DFT results

bilayer of BiTeBr (Te-Bi-Br from the bottom) in AbC BcA stacking, sites lettered from the bottom, anions in capitals; DFT-LDA (remark: not checked against measurements); total energy referenced to the AbC AbC stacking order: 14.33 meV per unit cell; d_int (distance between the layers' facing atomic planes): 2.968 Å; potential step (top vacuum minus bottom vacuum): -1339.0 mV; wavenumber of the rigid-layer shear mode: 11.8 1/cm; interlayer breathing frequency ωLB in the rigid-layer model: 24.3 1/cm